First-principles data

| Formula | Symmetry | Theory | Result |
|---|---|---|---|
| CuAu-ordered Ga2PAs | - | GFN1-xTB (tight binding) | elastic constant C44 41.55 GPa; Poisson's ratio (Hill average) 0.273; Vickers hardness (empirical estimate) 5.070 GPa; longitudinal speed of sound in a polycrystal 4.946 km/s; transverse speed of sound in a polycrystal 2.764 km/s; elastic Debye temperature 321.3 K |
| tetragonal LiLaIn6 | P4/mmm | MACE-MPA-0 (machine-learned potential) | elastic constant C44 20.64 GPa |
| hexagonal Ir2GaSb | P-6m2 | PET-MAD-S 1.6 (machine-learned potential) | elastic constant C44 102.8 GPa |
| trigonal In4Se3S | P3m1 | PET-OMat-S+D3(BJ) (machine-learned potential) | elastic constant C44 8.21 GPa; Poisson's ratio (Hill average) 0.284 |